First-principles data

monoclinic Ge₂BiSb₃Te₈ in Pm, 2D sheet, 1-layer
functional: r2SCAN+rVV10
E_form: -0.07 eV per atom

monoclinic Tl₄ZrSe₄ in C2/m, 2D sheet, 1-layer
functional: rev-vdW-DF2
E_form: -0.62 eV per atom

monoclinic SnTiNb₂S₈ in Cm
functional: rVV10
E_form: -1.03 eV per atom

HHgOF in Pmn21
functional: r²SCAN
E_form: -1.09 eV per atom